Simulation summary

## RbGdBeTe3 (Cmcm)
r²SCAN+rVV10 results
effective mass of electrons along the crystallographic a axis: 0.42 mₑ
electron effective mass along [010]: 1.2 mₑ
electron effective mass along c: 1.2 mₑ

## triclinic C$_{27}$H$_{33}$N$_{3}$O$_{5}$ (P1, No. 1)
r²SCAN+rVV10 results
m$_{e}$* at 5° from b: 1.2 mₑ
effective mass of electrons at an angle of 12° to the crystallographic a axis: 17 mₑ

## SrBe2MnF8 (C2/m)
r²SCAN+U results
m$_{e}$* (15° from [101]): 0.59 mₑ
electron effective mass along [010]: 0.60 mₑ
m$_{e}$* (18° from [10−1]): 0.63 mₑ

## Cs2Pd3Se4 (Fmmm)
r²SCAN+rVV10 results
effective mass of electrons along the crystallographic a axis: 0.71 mₑ
electron effective mass along c: 1.3 mₑ
electron effective mass along [010]: 1.5 mₑ

## rhombohedral bismuth magnesium hafnium oxide (BiMg$_{2}$HfO$_{6}$) (R3, No. 146)
r2SCAN results
m$_{e}$* (∥ ab): 0.66 mₑ
electron effective mass along c: 0.93 mₑ

## EuCu2SiS4 (I-42m)
r2SCAN results
m$_{e}$* (∥ ab): 0.55 mₑ
electron effective mass along c: 0.46 mₑ

## triclinic C$_{6}$H$_{15}$BaO$_{13}$P$_{3}$ (P-1, No. 2)
r²SCAN+rVV10 results
effective mass of electrons along the crystallographic a axis: 1.6 mₑ

## AlSO2Cl3 (P-1)
r²SCAN+rVV10 results
m$_{e}$* (9° from [101]): 3.3 mₑ
electron effective mass at 12° from the normal to the ac plane: 10 mₑ

## monoclinic MnLi$_{3}$SbO$_{6}$ (C2, No. 5)
r²SCAN+U results
effective mass of electrons at an angle of 9° to the crystallographic a axis: 3.6 mₑ
electron mass 9° off the ab-plane normal: 13 mₑ
electron effective mass along [010]: 16 mₑ

## triclinic lutetium silver oxide (Lu$_{3}$AgO$_{6}$) (P-1, No. 2)
r2SCAN results
electron effective mass at 17° from the normal to the ac plane: 0.86 mₑ
effective mass m$_{n}$* for electrons 20° away from the c axis: 1.5 mₑ
effective mass of conduction electrons along a direction inclined 13° to the reciprocal lattice vector a*: 6.5 mₑ

## hexagonal Mo$_{3}$WTe$_{2}$Se$_{6}$ (P-6m2, No. 187)
r²SCAN+rVV10 results
m$_{e}$* (∥ ab): 0.51 mₑ

## K2SeS2O6 (P21/c)
r2SCAN results
effective mass m$_{n}$* for electrons 20° away from the c axis: 7.3 mₑ
electron effective mass along [010]: 13 mₑ
effective mass of conduction electrons along a direction inclined 20° to the reciprocal lattice vector a*: 24 mₑ